Formula, Space group, System, Theory, Remark, Result
cubic hafnium monocarbide (HfC), Fm-3m, "Mo diffusion via vacancies, Hf-site species + V_Hf pair, chemical-potential range cut off by elemental precipitation or spontaneous vacancies, stability against other compounds not imposed", PBEsol on r²SCAN geometries, the same calculation in r2SCAN missed its lab check; a lower path may be missing; diffusion in real samples may be far faster, activation energy of diffusion with equilibrium vacancies (Hf-rich) 13.32 eV; activation energy of diffusion with equilibrium vacancies (C-rich) 12.10 eV
CH3O adsorbed on Rh(111) precovered with 11.9 O per nm², -, 1.01 nm² cell, rev-vdW-DF2, this method missed its lab check on clean surfaces, "formation energy (against CH4(g), H2O(g) and H2(g)) 1.65 eV; change in adsorption energy from the clean surface (positive if weaker) 0.82 eV"
aqueous oxidation of the Si-B bond of SiF3-BH3⁻ (a cluster model of boron-doped silicon) by peracetic acid, -, "3 additional explicit water molecules, 1 M etchant, stepwise oxidation", r²SCAN-D4/SMD//B3LYP-D4, "this method missed its lab check; in ωB97M-V/SMD it lies below a neighboring minimum, so is no barrier from that side", "Gibbs energy of the first transition state relative to the separated reactants (Si-O forms and 2 H transfers, 25 °C) 75.3 kJ/mol"
amorphous InGaZnO_x (In/Ga/Zn molar ratio 1/3/6), -, "Ga atom (with a share of the trapped electrons; neighbours O at 1.88, 1.92 and 1.93 Å; nearest metal Zn at 2.51 Å; 1.66 Å from the defect) at an O vacancy holding one H (charge -1; as H on metal; the missing O was bonded to 1 In, 1 Ga and 2 Zn; nearest metals Zn at 1.5 Å, Ga at 1.7 Å, Zn at 2.0 Å, In at 2.6 Å and Ga at 3.5 Å)", r2SCAN meta-GGA, "not checked against measurements; a learned potential made the glass; metals trap two of the electrons, and in HSE06 such forms are almost never as stable as charge +1; without the cell's charged background, about 0.2 eV higher per unit of positive charge; with the core hole its sign may differ", initial-state Ga 1s binding-energy shift (relative to its element's mean in the defect-free film) 0.08 eV; initial-state Ga 1s binding-energy shift (relative to the same atom without the defect) 0.09 eV